At the r²SCAN+rVV10//rev-vdW-DF2 level, Al(N(CH3)2)2(Me-amd) adsorbed on Al/Cu-terminated η2-CuAl(001) (axes b < c < a) (Me-amd: N,N'-dimethylacetamidinate) (remark: the same calculation in rev-vdW-DF2 missed its lab check on binding energies) shows a free energy of adsorption with harmonic vibrational contributions at 200 °C and 10 Pa of -1.45 eV, a free energy of adsorption with harmonic vibrational contributions at 300 °C and 10 Pa of -1.07 eV and a free energy of adsorption with harmonic vibrational contributions at 400 °C and 10 Pa of -0.69 eV. At the r²SCAN+rVV10//rev-vdW-DF2 level, cyclo[CH<sub>2</sub>CH<sub>2</sub>CH<sub>2</sub>CH<sub>2</sub>CH<sub>2</sub>] adsorbed on Sc/Si-terminated ScSi(010) (axes c < a < b) (remark: the same calculation in rev-vdW-DF2 missed its lab check on binding energies) shows a free energy of adsorption with harmonic vibrational contributions at 200 °C and 10 Pa of 0.65 eV, a free energy of adsorption with harmonic vibrational contributions at 300 °C and 10 Pa of 0.90 eV and a free energy of adsorption with harmonic vibrational contributions at 400 °C and 10 Pa of 1.15 eV. According to optB88-vdW//rev-vdW-DF2, Al(C2H5)2(hfac) adsorbed on Al/Cu-terminated θ-CuAl2(101) (hfac: hexafluoroacetylacetonate) (remark: the same calculation in rev-vdW-DF2 missed its lab check on binding energies) has a free energy of adsorption with harmonic vibrational contributions at 200 °C and 10 Pa of -0.48 eV, a free energy of adsorption with harmonic vibrational contributions at 300 °C and 10 Pa of -0.15 eV and a free energy of adsorption with harmonic vibrational contributions at 400 °C and 10 Pa of 0.18 eV. At the rev-vdW-DF2 level, MoOBr<sub>4</sub>/Mo<sub>5</sub>Si<sub>3</sub>(110) (Si-terminated) (remark: this method missed its lab check on binding energies) shows a free energy of adsorption with harmonic vibrational contributions at 200 °C and 10 Pa of -2.39 eV, a free energy of adsorption with harmonic vibrational contributions at 300 °C and 10 Pa of -2.10 eV and a free energy of adsorption with harmonic vibrational contributions at 400 °C and 10 Pa of -1.81 eV. At the r²SCAN+rVV10//rev-vdW-DF2 level, Al(N(CH<sub>3</sub>)<sub>2</sub>)3* on Al-terminated Ni<sub>2</sub>Al<sub>3</sub>(10-11) (remark: the same calculation in rev-vdW-DF2 missed its lab check on binding energies) shows a free energy of adsorption with harmonic vibrational contributions at 200 °C and 10 Pa of -1.82 eV, a free energy of adsorption with harmonic vibrational contributions at 300 °C and 10 Pa of -1.51 eV and a free energy of adsorption with harmonic vibrational contributions at 400 °C and 10 Pa of -1.21 eV. According to optB88-vdW//rev-vdW-DF2, Rh(CH<sub>2</sub>CHCH<sub>2</sub>)<sub>3</sub>* on Rh(100) (remark: the same calculation in rev-vdW-DF2 missed its lab check on binding energies; a bond is so stretched that an adsorbate may be little more than its pieces) has a free energy of adsorption with harmonic vibrational contributions at 200 °C and 10 Pa of -2.84 eV, a free energy of adsorption with harmonic vibrational contributions at 300 °C and 10 Pa of -2.55 eV and a free energy of adsorption with harmonic vibrational contributions at 400 °C and 10 Pa of -2.27 eV. According to optB88-vdW//rev-vdW-DF2, adsorbed Al(C<sub>2</sub>H<sub>5</sub>)<sub>2</sub>F on the Al-terminated ZrAl<sub>3</sub>(110) slab in the D0₂₃ structure (remark: the same calculation in rev-vdW-DF2 missed its lab check on binding energies; some starts fell apart, so it may be short-lived) has a free energy of adsorption with harmonic vibrational contributions at 200 °C and 10 Pa of -0.27 eV, a free energy of adsorption with harmonic vibrational contributions at 300 °C and 10 Pa of 0.02 eV and a free energy of adsorption with harmonic vibrational contributions at 400 °C and 10 Pa of 0.30 eV. According to optB88-vdW//rev-vdW-DF2, adsorbed C<sub>2</sub>H<sub>4</sub> on Al/Ru-terminated RuAl(110) (remark: the same calculation in rev-vdW-DF2 missed its lab check on binding energies) has a free energy of adsorption with harmonic vibrational contributions at 200 °C and 10 Pa of -0.06 eV, a free energy of adsorption with harmonic vibrational contributions at 300 °C and 10 Pa of 0.18 eV and a free energy of adsorption with harmonic vibrational contributions at 400 °C and 10 Pa of 0.43 eV. According to r²SCAN+rVV10//rev-vdW-DF2, SiI3N(CH3)2 adsorbed on Si/Ti-terminated C54-TiSi2(131) (axes a < b < c) (remark: the same calculation in rev-vdW-DF2 missed its lab check on binding energies; an adsorbed state has a lower form, perhaps behind a barrier; some starts fell apart, so it may be short-lived) has a free energy of adsorption with harmonic vibrational contributions at 200 °C and 10 Pa of -0.35 eV, a free energy of adsorption with harmonic vibrational contributions at 300 °C and 10 Pa of -0.07 eV and a free energy of adsorption with harmonic vibrational contributions at 400 °C and 10 Pa of 0.21 eV. At the optB88-vdW//rev-vdW-DF2 level, C<sub>2</sub>H<sub>4</sub>/NiAl(100) (Al-terminated) (remark: the same calculation in rev-vdW-DF2 missed its lab check on binding energies) shows a free energy of adsorption with harmonic vibrational contributions at 200 °C and 10 Pa of -0.66 eV, a free energy of adsorption with harmonic vibrational contributions at 300 °C and 10 Pa of -0.42 eV and a free energy of adsorption with harmonic vibrational contributions at 400 °C and 10 Pa of -0.18 eV. At the RPBE//rev-vdW-DF2 level, CH<sub>3</sub>CH(CH<sub>3</sub>)NCCH<sub>2</sub> adsorbed on the (010) surface of NiSi with mixed Ni/Si termination (lattice parameters b < a < c) (remark: the same calculation in rev-vdW-DF2 missed its lab check on binding energies) shows a free energy of adsorption with harmonic vibrational contributions at 200 °C and 10 Pa of 0.04 eV, a free energy of adsorption with harmonic vibrational contributions at 300 °C and 10 Pa of 0.35 eV and a free energy of adsorption with harmonic vibrational contributions at 400 °C and 10 Pa of 0.65 eV. According to rev-vdW-DF2, atomic F adsorbed on Ir(100) (remark: this method missed its lab check on binding energies) has a free energy of adsorption with harmonic vibrational contributions at 200 °C and 10 Pa of -2.87 eV, a free energy of adsorption with harmonic vibrational contributions at 300 °C and 10 Pa of -2.66 eV and a free energy of adsorption with harmonic vibrational contributions at 400 °C and 10 Pa of -2.46 eV. At the r²SCAN+rVV10//rev-vdW-DF2 level, SiBr<sub>3</sub>N(CH<sub>3</sub>)<sub>2</sub>(ads) on the mixed Mo–Si termination of tetragonal MoSi<sub>2</sub>(110) (remark: the same calculation in rev-vdW-DF2 missed its lab check on binding energies; an adsorbate has partly split) shows a free energy of adsorption with harmonic vibrational contributions at 200 °C and 10 Pa of -0.77 eV, a free energy of adsorption with harmonic vibrational contributions at 300 °C and 10 Pa of -0.50 eV and a free energy of adsorption with harmonic vibrational contributions at 400 °C and 10 Pa of -0.23 eV.